First-principles data

Within DFT (r2SCAN), ordered Hf0.5Ti0.5Sn (P4/mmm) is found to have a volume of 20.6 Å³ per atom.
ordered Hf0.5Zr0.5VGe (P4mm) was studied in DFT (PBEsol), where its volume equals 16.2 Å³ per atom.